Compound; Symmetry; System; Theory; Remark; Result; experiment
orthorhombic CsCoS2; Immm; biaxially strained by -0.75% in the (100) plane; PET-OMat-S (machine-learned potential); doubtful: it relaxed to a cell whose proportions differ from the given one's by over 8%; "E(ε) − E(0) 0.453 meV per atom; direction-averaged in-plane stress σip (positive for tension) -0.321 GPa"; -
hexagonal YSeH; P-6m2; -; BEEF-vdW; -; median optical transition energy 4.941 eV; -
orthorhombic Ag2NiCuAl6; Amm2; -; r2SCAN; -; "crystal density 5.575 g/cm³; nearest-neighbor distance averaged over all atoms 2.611 Å; cell length a 4.680 Å; cell length b 4.700 Å; unit-cell parameter c 13.54 Å; ⟨dNN⟩ (Ag site, 14-fold coordination) 2.893 Å"; -
In5P2As3; I-4m2; -; r2SCAN; -; volume 27.4 Å3/atom; -
Lu2SnSe; R-3m; -; PBEsol; -; "electronic density of states near the Fermi level (within about 0.2 eV) 0.417 states/eV per atom; avg. Fermi velocity vF 4.462 10⁵ m/s; GH 24.59 GPa; VRH Young's modulus 65.69 GPa; c11 82.98 GPa; c12 50.77 GPa"; -
C6Cl2N2S4; P21/c; at 4 GPa; r2SCAN+D3(BJ); -; min. optical phonon freq. at Γ (imag. as negative) 39.01 cm-1; -
orthorhombic TiTaCo2Al4; Pmm2; biaxially strained by +1.5% in the (010) plane; r2SCAN; -; volume 14.2 Å3/atom; -
trigonal CoCu2; P-3m1; biaxially strained by -3% in the (0001) plane; PET-OMat-S (machine-learned potential); -; "E(ε) − E(0) 24.85 meV per atom; direction-averaged in-plane stress σip (positive for tension) -12.54 GPa"; -
monoclinic Ga2As2Se3Te3; P2/m; -0.5% uniaxial strain parallel to [010]; r2SCAN; -; "electronic density of states near the Fermi level (within about 0.2 eV) 0.360 states/eV per atom; E(ε) − E(0) 0.232 meV per atom; longitudinal stress in uniaxial tension (+) or compression (−) -0.350 GPa"; -
Au2N2C2SO; Pm; -; TASK; -; hole effective mass (harmonic mean over directions) 1.012 m_0; -
hexagonal bismuth(III) fluoride (BiF3); P63/mmc; at 10 GPa; HSE06+BSE; -; "lowest direct exciton binding energy 0.787 eV; E_opt (first bright exciton) 6.279 eV; photon energy at which the absorption coefficient reaches 10 μm⁻¹ 6.053 eV; reflectance at 589 nm 12.31 %; RI at 589 nm 2.081"; BiF3 (cubic, Fm-3m) at ambient pressure: refractive index = 1.74 (at 589 nm)
LaCoIr; Imma; at 10 GPa; r2SCAN; -; "longest Ir–neighbour distance in the first coordination sphere 3.042 Å; relative volume change -5.570 %"; -